InSiS3 (space group P-31m) / r2SCAN+rVV10 / lowest optic-mode frequency ω_opt,min: 58 cm-1 / ω_max(Γ) with LO–TO splitting: 589 cm-1
YPdGa (space group Pnma) / r2SCAN with spin-orbit coupling / E_inv (r2SCAN, negative for inverted bands): -1.23 eV
Na2AuAs (space group Cmcm) / AMSET without the carriers' screening of phonons (r2SCAN's bands fitted to HSE06's, with spin-orbit coupling) / hole mobility at 600 K (AMSET): 21 cm² V⁻¹ s⁻¹ / AMSET power factor S²σ at optimal hole doping at 600 K: 17.3 μW/(cm K²) / Seebeck coefficient calculated with AMSET at 600 K and a hole concentration of 10¹⁹ cm⁻³: 431 μV/K / peak p-type ZT at 600 K with an assumed lattice thermal conductivity: 0.75 / second-best-axis μp at 600 K computed with AMSET: 5 cm² V⁻¹ s⁻¹ / polar optical phonon scattering rate of holes in the pure crystal at 600 K: 157.0 per ps
Pr2Pt2In (space group P4/mbm) / DFT-r2SCAN / volume per atom: 24 Å^3/atom
AuInSe2 (space group I-42m) / HISS / band gap calculated with HISS: 2.69 eV / offset of the lowest direct gap above the band gap calculated with HISS: 0.29 eV
Ba3(BO3)As (space group P6_3/mmc) / r2SCAN+rVV10 / magnetization M: 0.0 μB/atom
MnIr5 (space group P2/m) / r2SCAN+rVV10 / volume per atom: 14 Å^3/atom
rutile GeO2 (space group P4_2/mnm) / r2SCAN+U / shear modulus G: 149 GPa / modulus of elasticity: 373 GPa; vs measured: shear modulus 150 GPa (tetragonal, isotropic average), Young's modulus 378 GPa (tetragonal)